Computed values

rhombohedral Cu$_5$Si (No. 155) by r²SCAN (remark: without LO-TO splitting) → highest-frequency Γ mode without LO–TO splitting 288 cm^-1
tetragonal Sr$_2$SiO$_4$ (No. 139) by GGA-PBEsol (remark: without LO-TO splitting) → highest-frequency Γ mode without LO–TO splitting 611 cm^-1
rhombohedral Sn$_2$ZrSe$_6$ (No. 148), biaxially strained by -2.4% in the (0001) plane by rVV10 (remark: without LO-TO splitting) → highest-frequency Γ mode without LO–TO splitting 233 cm^-1
Cs2AgAuTe2 (P-6m2), -0.5% uniaxial strain along [0001] by r²SCAN (remark: without LO-TO splitting) → highest-frequency Γ mode without LO–TO splitting 134 cm^-1